Calculated properties

1. the gas-phase protolysis Ir(MeCp)(cod) + N2H4 → Ir(NH2NH)(cod) + MeCpH, MeCpH: 1-methylcyclopentadiene, cod: 1,5-cyclooctadiene: ωB97X-D3(BJ) interatomic distance R(Ir-N) of the newly created bond in the first product 2.01 Å, MBO(Ir–N) for the new bond in the first product 1.26, Hirshfeld atomic charge of iridium in product 1 0.14 e, H–C internuclear separation for the new bond in the second-listed product 1.11 Å, Mayer bond order of the new H-C bond in the second product 0.92